Computed values

| compound | space group | system | theory | result |
|---|---|---|---|---|
| Ir4Ni12Ge10BAs5 | No. 1 | (001) face, slab: large | r2SCAN meta-GGA | r²SCAN adsorption energy of H2O -0.47 eV; r²SCAN adsorption energy of NH3 -0.91 eV; adsorption energy of H2O relative to that of NH3 at the r²SCAN level 0.44 eV |
| B19 IrW | - | slab: large | r2SCAN meta-GGA | r²SCAN adsorption energy of H2O -0.47 eV; r²SCAN adsorption energy of NH3 -0.92 eV; adsorption energy of H2O relative to that of NH3 at the r²SCAN level 0.45 eV |
| Ni2Pt | P4/mmm | (001) surface, slab: large | r2SCAN meta-GGA | r²SCAN adsorption energy of H2O -0.50 eV |
| ordered Mg0.25Zn0.75O | No. 31 | (010) face | r2SCAN meta-GGA | r²SCAN adsorption energy of H2O -1.20 eV |
| Ni4Pt2P | P4/mmm | (112) surface, slab: large | r2SCAN meta-GGA | r²SCAN adsorption energy of H2O -0.60 eV; r²SCAN adsorption energy of NH3 -1.13 eV; adsorption energy of H2O relative to that of NH3 at the r²SCAN level 0.52 eV |
| Cu17ZnP9 | I-4m2 | (301) surface, slab: large | r2SCAN meta-GGA | r²SCAN adsorption energy of H2O -0.61 eV; r²SCAN adsorption energy of NH3 -1.03 eV; adsorption energy of H2O relative to that of NH3 at the r²SCAN level 0.42 eV |
| MoRe2C | P-3m1 | (0001) surface, slab: large | r2SCAN meta-GGA | r²SCAN adsorption energy of H2O -0.63 eV; r²SCAN adsorption energy of NH3 -0.98 eV; adsorption energy of H2O relative to that of NH3 at the r²SCAN level 0.35 eV |
| Mo14W | No. 87 | slab: large | r2SCAN meta-GGA | r²SCAN adsorption energy of H2O -0.67 eV; r²SCAN adsorption energy of NH3 -1.06 eV; adsorption energy of H2O relative to that of NH3 at the r²SCAN level 0.39 eV |
| W3TiLiSi8N16 | No. 160 | (0001) face | r2SCAN meta-GGA | r²SCAN adsorption energy of H2O -0.95 eV |
| Pt15OsCo16 | No. 123 | (111) face, slab: large | r2SCAN meta-GGA | r²SCAN adsorption energy of H2O -0.66 eV; r²SCAN adsorption energy of NH3 -1.32 eV; adsorption energy of H2O relative to that of NH3 at the r²SCAN level 0.66 eV |
| GaMo2C MAX phase | - | (10-10) face | r2SCAN meta-GGA | r²SCAN adsorption energy of H2O -0.68 eV; r²SCAN adsorption energy of NH3 -1.08 eV; adsorption energy of H2O relative to that of NH3 at the r²SCAN level 0.40 eV |
| Ba4P2S | No. 122 | (100) face | r2SCAN meta-GGA | r²SCAN adsorption energy of H2O -1.06 eV |